Pd2SnSe3 (space group P-3m1) by r2SCAN+rVV10, for the best-conducting or the mean polarisation (remark: above a zero of ε1 at 1.45 eV that is too damped to count) → lowest plasmon energy for the electric field along the most conductive direction or averaged over directions 18.45 eV
Hf2VAl3 (space group R-3m) by r²SCAN → largest site-resolved magnetic moment 1.91 μ_B, magnetization 0.00 T, modulus of the electron spin polarization P(EF) 0.00 %, energy change from FM to the most stable non-FM ordering -292 meV per magnetic atom
Eu2SbI (space group R-3m) by r²SCAN → bulk modulus K 24 GPa
Ta4Co2C(1 1 1) surface (space group Fd-3m) by r²SCAN → E_surf 2.90 J/m2